Simulation summary

initially clean Al(111) after adsorption of 4.8 I atoms per nm², 0.83 nm² cell by r2SCAN+rVV10 (remark: from a provisional projection) → mean ICOHP of the intact back bonds to Al before the modification (surface Al bonded to 1 I of the added atoms) -1.97 eV, mean ICOHP of the intact back bonds to Al after the modification (surface Al bonded to 1 I of the added atoms) -1.83 eV